Computed values

With PBEsol+DMFT, we obtain for V_Hf^{×} (site 1 of 3) in Hf5Ti2C7 [#12] (simulation box of 42 atoms) a maximum long-time d-shell magnetic moment in the paramagnetic phase of 0.059 μ_B and a maximum equal-time d-shell moment of 1.470 μ_B. With HSE, we obtain for the (001) surface of θ-CuGa2 [P4/mmm] (5.8 Å film) a DOS within ~0.2 eV of E_F of 0.409 states/eV per atom. With HSE, we obtain for As substituting for Sn in ScSnO2 [R-3m] (1 in 7) a substitutional energy of 0.76 eV. With vdW-DF2, we obtain for the (001) facet of YRu4P2 [#136] (7.5 Å thick layer) a DOS within ~0.2 eV of E_F of 1.060 states/eV per atom. Calculations on Li_Cu (site 3 of 3) in Sr2LaCu9 [#12] (1 out of 27) with WC (remark: doubtful: it includes the strain energy of another functional's geometry) yield a substitutional energy of 0.23 eV. Calculations on V_Pd^{×} (site 3 of 3) in RhPd3Ge4 [#6] (simulation box of 32 atoms) with r²SCAN yield a DOS within ~0.4 eV of E_F of 0.276 states/eV per atom. With GGA-PBEsol, we obtain for Ni_Pt in LaPt4Zn [#216] (1 out of 16) a substitutional energy of 0.43 eV. Calculations on La4MnOSe6 [#186] with HSE (remark: doubtful: it includes the strain energy of another functional's geometry) yield an E_form of -2.30 eV per atom. With SevenNet-0 (machine-learned potential), we obtain for Cs2NaYCl6 [Fm-3m] a shear modulus (VRH average) of 8.50 GPa, an aggregate Young's modulus Y (VRH) of 22.08 GPa, an elastic stiffness c11 of 33.15 GPa, an elastic stiffness c12 of 10.94 GPa, an elastic stiffness c44 of 7.10 GPa and a Poisson's ratio ν_H in the Hill approximation of 0.299. With GGA-PBEsol, we obtain for the (100) facet of Nb7Ru [#139] (6.9 Å thick layer) a DOS within ~0.2 eV of E_F of 1.157 states/eV per atom. With HSE, we obtain for a neutral Se interstitial in HgZnC4N4Se4 [P1] (28-atom cell) a maximum host-atom displacement of 1.149 angstrom. With r²SCAN, we obtain for Ag2SiTe3 [#36] a m_e* of 0.12 m₀. Calculations on V3Ru [#225] with DFT-LDA yield a DOS within ~0.2 eV of E_F of 0.572 states/eV per atom and an avg. Fermi velocity v_F of 4.898 10⁵ m/s. Calculations on In_Sn in SnGe3 [#122] (1 out of 8) with SevenNet-0 (machine-learned potential) yield a substitutional energy of 0.12 eV. With HSE, we obtain for Ti substituting for V in a sheet of VSe5 (1 in 6) (remark: doubtful: this k-mesh is coarse for a metal) a work function Φ of 4.45 eV. Calculations on Al_Fe in Sc2FeS4 [#141] (1 out of 4) with HISS yield a net spin magnetization integrated over the cell of 11.98 μ_B and a largest atomic spin magnetic moment of 3.522 μ_B. With TM, we obtain for Ni2In3 [#164] a DOS within ~0.4 eV of E_F of 0.352 states/eV per atom. With HSE, we obtain for NbNi5 [#216] a bulk modulus B_0 of 231 GPa. Calculations on V_C^{×} (site 1 of 3) in Ti3Nb2Al2C3 [#160] (simulation box of 40 atoms) with mTASK yield a DOS within ~0.4 eV of E_F of 0.344 states/eV per atom. With r²SCAN, we obtain for Ta_Mo (site 1 of 2) in Hg2Mo2O7 [#2] (1 out of 8) a substitutional energy of -1.02 eV. Calculations on As_P in BaSrPd2P2 [#164] (1 out of 8) with BEEF-vdW yield a DOS within ~0.4 eV of E_F of 0.571 states/eV per atom. Calculations on Cd_Al in Zr2InAl [#123] (1 out of 8) with r²SCAN yield a unit cell dimension a of 3.081 angstrom, a cell length c of 8.728 angstrom, an average of the 12 shortest interatomic distances from the doping site of 3.036 angstrom and a volume change per atom of 0.686 %. Calculations on AgCu [#11] with r²SCAN yield a V/N of 14.5 Å³/atom. With r2SCAN+SOC, we obtain for Sc_Zr (site 1 of 2) in Zr3Ta4C7 [#12] (1 out of 9) a DOS within ~0.4 eV of E_F of 0.243 states/eV per atom. Calculations on a neutral O interstitial in InGa2P3 [P2] (24-atom cell, from the pure elements) with r2SCAN+rVV10 yield a formation energy E_f of -1.46 eV. Calculations on Pd2Ag2Al [#139] with HSE yield a calculated band gap E_g of 0.00 eV. Calculations on Te_Cu^{×} in CaScCuS2Te [#63] (simulation box of 36 atoms) with HSE yield a calculated E_LUMO − E_HOMO of 0.000 eV. With HSE, we obtain for Zn6Te5S [#157] a V/N of 27.3 Å³/atom. With HSE, we obtain for CdGeTeO6 [P312] an E_form of -1.31 eV per atom. Calculations on Ge13C [#119] with rev-vdW-DF2 yield a DOS within ~0.4 eV of E_F of 0.087 states/eV per atom. Calculations on Mn3Fe4Co2Ni [Pmmm] with r²SCAN yield a net magnetization of 2.43 μB per atom. Calculations on Cu_i^{×} in In2Ga3As4Sb [#8] (pure-element reservoirs, 30-atom supercell) with optPBE-vdW yield a formation energy E_f of 1.46 eV.